First-principles data

- SrAgTeF [P4/nmm, tetragonal], (100) slab, film 6.4 angstroms in thickness: PET-MAD-S 1.6+D3(BJ) (machine-learned potential) surface energy σ 0.81 J m-2
- IrCo [I41/amd, tetragonal], (001) slab, film 3.7 angstroms in thickness: HISS (remark: doubtful: it includes the strain energy of another functional's geometry) surface energy σ 2.29 J m-2
- TeSO4 [Cc, monoclinic], neutral vacancy on the oxygen sublattice (site 1 of 4), 24 atoms per supercell, pure elements as reference: r²SCAN+rVV10 (remark: doubtful: it includes the strain energy of another functional's geometry) formation energy 2.98 eV
- Zr3PtPd2Zn3 [P-62m, hexagonal], (10-10) slab, film 12.3 angstroms in thickness: DFT-r2SCAN avg. NN distance rNN 2.655 Å, z_max − z_min of the slab's atomic positions 10.61 Å, min. internuclear distance 2.591 Å
- LiPoO2Br [P21/m, monoclinic], (010) slab, film 8.2 angstroms in thickness: BEEF-vdW (remark: doubtful: it includes the strain energy of another functional's geometry) surface energy σ 0.38 J m-2
- BiGaO3 [Pnma], (100) surface, 8.4 Å film: r²SCAN+D3(BJ) surface energy σ 1.08 J m-2
- ordered Ga0.75Al0.25BN2 [P3m1, trigonal]: DFT-PBEsol E_f -0.67 eV per atom
- RbBaHgBi [F-43m, cubic], (110) slab, film 5.9 angstroms in thickness: DFT-PBEsol surface energy σ 0.26 J m-2